At the r2SCAN meta-GGA level, a (0 0 1) slab of chromium tetraboride (CrB$_{4}$) (Immm) (2 B termination above Cr) shows a direction-averaged surface stress (tensile positive) of 5.4 N/m. At the HSE06 hybrid DFT level, F on O's site in Sr4Nb2O9 (P63/m) (site 6h at 0.45 0.04 0.25) shows a (+/0) defect level above the top of the valence band of 4.30 eV, a donor ionization energy (+/0) of 1.12 eV, an acceptor ionization energy (0/−) of 4.62 eV and a (0/−) defect level below the bottom of the conduction band of 0.79 eV.